{"compound": "AlGaN2", "space_group": "P3m1", "system": "P3m1 order with 25% unlike pairs", "method": "GGA-PBEsol", "mean atomic volume [Å3/atom]": 10.9}